Calculations on S on O's site in beta-Ga2O3 (C2/m) (on the O site with 3 Ga neighbours at a mean 1.91 Å, net spin 1 μB at charge +1 and 0 μB at charge 0) with DD-r2SCAN (remark: one charge is never the lowest (negative U); the host also self-traps holes; such values missed their lab check) yield a 0 K emission peak width (FWHM) for capture of a VBM hole by the 0 charge state of 0.47 eV. Calculations on a vacancy of Ge next to interstitial Li in diamond-cubic Ge (Fd-3m) (net spin 2 μB at charge -1 and 1 μB at charge -2) with HSE06 (remark: the spin is unsure; less sure for a partly filled level; depends on the cell's size; such values missed their lab check) yield a free-to-bound emission linewidth at 0 K (electron capture in charge state -1) of 0.07 eV and a 0 K emission peak width (FWHM) for capture of a VBM hole by the -2 charge state of 0.05 eV.